Simulation summary

Compound  Case  Method  Remark  Result
Si(110):H  band of the bend of SiH bonded to Ge and two Si (4 modes per cell) at the reacting site before the step H* + H* → H2(g) (at two bonded surface atoms (Si-H and Ge-H)), 1.3 nm² per periodic cell  PBEsol  not checked against measurements  infrared intensity (per cell, field normal to the surface) 1.4 km/mol
AlN(10-10) passivated with one NH2 group on every outermost Al and one H atom on every outermost N  band of the antisymmetric deformation of CH3 bonded to C (mixed with the antisymmetric deformation of CH3 bonded to N; scissor of CH2 bonded to C and N; 5 modes per cell) at the reacting site after the step N-H* + Hf(NEtMe)4 → N-Hf(NEtMe)3* + HNEtMe, 0.9 nm² per periodic cell  PBEsol  not checked against measurements; the product may have lower forms; rough, from few k-points  infrared intensity (per cell, summed over both in-plane directions) 29 km/mol
α-cristobalite SiO2(101) with 4.9 single silanols per nm²  band of the skeletal bend at CH bonded to two C and Hf (mixed with the bend of CH bonded to two C and Hf; skeletal bend at Hf bonded to five C, two N and O; the higher in wavenumber of 2 such; 2 modes per cell) at the reacting site after the step O-H* + HfCp(NMe2)3 → O-Hf(C5H5)(NMe2)2* + HNMe2, 1.6 nm² cell  r2SCAN+rVV10  not checked against measurements; the product may have lower forms  infrared intensity (per cell, field normal to the surface) 0.6 km/mol
(0001)-oriented β-Si3N4 with 6.0 NH2 and 6.0 NH surface species per nm²  band of the N-H stretch of weakly hydrogen-bonded NH bonded to two Si (one mode per cell) at the reacting site after the step N-H* + SiH2I2 → N-SiH2I* + HI, 1.5 nm² per periodic cell  rev-vdW-DF2  not checked against measurements; the product may have lower forms  infrared intensity (per cell, field normal to the surface) 14 km/mol
(0001)-oriented α-Al2O3 with a hydroxylated surface (15.3 bridging OH sites/nm²)  band of the Si-N stretch of N bonded to two C and Si (one mode per cell) at the reacting site after the step O-H* + SiMe2(NMe2)2 → O-SiMe2(NMe2)* + HNMe2, 1.4 nm² per periodic cell  PBEsol  not checked against measurements; the product may have lower forms  infrared intensity (per cell, field normal to the surface) 3.2 km/mol
(2×1)-reconstructed Ge(100) surface with each dimer capped by one OH and one H and all OH on the same side of the row  band of the Ge-O stretch of OH bonded to Ge (one mode per cell) at the reacting site after the step O-H* + Hf(NEtMe)4 → O-Hf(NEtMe)3* + HNEtMe, 1.3 nm² per periodic cell  PBEsol  not checked against measurements; the product may have lower forms; rough, from few k-points  infrared intensity (per cell, summed over both in-plane directions) 28 km/mol
otherwise clean GaN(10-10)  band of the N-H stretch of NH bonded to three Ga (one mode per cell) at the reacting site before the step H* + H* → H2(g) (at two bonded surface atoms (Ga-H and N-H)), 1.3 nm² per periodic cell  rev-vdW-DF2  not checked against measurements  infrared intensity (per cell, field normal to the surface) 2.5 km/mol
bare (110)-oriented Mo  band of the antisymmetric deformation of CH3 bonded to C (2 modes per cell) at the reacting site after the step EtSH → SEt* + H* (EtSH dissociates at a bond to H), 1.1 nm² per periodic cell  rev-vdW-DF2  not checked against measurements; the product may have lower forms  infrared intensity (per cell, field normal to the surface) 2.8 km/mol
hydroxylated monoclinic HfO2(-111) slab carrying 2.3 bridging and 2.3 terminal OH groups per square nanometer  band of the O-H stretch of hydrogen-bonded OH bonded to two Hf (the lower in wavenumber of 2 such; one mode per cell) at the reacting site after the step O-H* + MoO2Cl2 → O-MoO2Cl* + HCl, 1.3 nm² per periodic cell  r2SCAN+rVV10  not checked against measurements; the product may have lower forms  infrared intensity (per cell, field normal to the surface) 21 km/mol